DFT (PBEsol) gives Zr2AlC MAX phase in P63/mmc (compare: mixture) a volume V from the PBE functional revised for solids (PBEsol) of 16.99 Å³ per atom and a PBEsol formation energy of -0.707 eV atom⁻¹.
r2SCAN meta-GGA gives Li$_{2}$BeSiS$_{4}$ in No. 31 a D$_{calc}$ of 2.09 g cm⁻³, a decomposition energy ΔE$_{d}$ (compound minus competing phases) of 27 meV atom⁻¹ and an E$_{coh}$ of 4.13 eV atom⁻¹.
r2SCAN meta-GGA gives SrAuIn$_{2}$ in No. 63 an atomic volume of 25.5 Å³ per atom.
linear response in r2SCAN gives LaTlPb$_{2}$ in No. 123 an electron-phonon interaction constant λ of 0.40.
r2SCAN meta-GGA predicts that Mg$_{5}$Ga$_{3}$ in No. 193 has a heat of formation of -0.13 eV atom⁻¹.
r2SCAN+rVV10 gives Ag$_{2}$Te$_{3}$ in No. 18 a D$_{calc}$ of 7.08 g cm⁻³, a decomposition energy ΔE$_{d}$ (compound minus competing phases) of 24 meV atom⁻¹ and an E$_{coh}$ of 2.80 eV atom⁻¹.
r2SCAN+rVV10 predicts that Li$_{2}$PbGeS$_{4}$ in No. 121 has a D$_{calc}$ of 4.25 g cm⁻³, a decomposition energy ΔE$_{d}$ (compound minus competing phases) of -20 meV atom⁻¹ and an E$_{coh}$ of 3.80 eV atom⁻¹. As measured, it has a density of 4.244 g/cm³ (tetragonal, 173 K, calculated from X-ray cell).
r2SCAN+rVV10 gives ThAs$_{2}$ in No. 139 a heat of formation of -1.21 eV atom⁻¹.
r2SCAN+rVV10 gives K$_{4}$ZnPF$_{3}$ in No. 194 a D$_{calc}$ of 2.80 g cm⁻³, a decomposition energy ΔE$_{d}$ (compound minus competing phases) of 19 meV atom⁻¹ and an E$_{coh}$ of 3.44 eV atom⁻¹.
DFT (PBEsol) gives CaSn in No. 123 (wavelength: 555, thickness: 10) a CIE 1976 colour parameter b* of 0.00, a C* value in CIELAB colour space of 7, a planar-surface α$_{s}$ of 37 %, a T$_{vis}$ (daylight, 10 nm thick film) of 41 %, a bandwidth of hyperbolic dispersion of 0.00 eV and a reflectance contrast between polarisations at 555 nm of 10 points.
r2SCAN meta-GGA gives K$_{2}$(NO$_{3}$)I in No. 155 an atomic volume of 25.6 Å³ per atom.
r2SCAN+rVV10 gives PbPoF6 in R-3 a heat of formation of -2.39 eV atom⁻¹.